| compound | system | method | remark | core-level I 3d5/2 binding-energy shift (relative to I bonded to Si in gaseous SiH2I2) [eV] |
|---|---|---|---|---|
| clean GaAs(110) | I atom (in H2ISi; bonded to Si) of reacted SiH2I2 (split into H2ISi (on As) and I (on Ga)), adsorption density 0.74 nm⁻² | PBEsol ΔSCF on r2SCAN+rVV10 geometries | not checked against measurements; other products may be lower | -1.24 |